First-principles data

hcp Mg (P63/mmc), -1.6% biaxial strain in the (11-20) plane by GGA-PBEsol (remark: without LO-TO splitting) => highest phonon wavenumber at q = 0 (without LO–TO splitting) 269 cm-1; vs expt.: unstrained Mg (hcp, P63/mmc): highest zone-centre phonon 7.23 THz (290 K, Γ3+ mode, from force-constant fit to measured phonon data)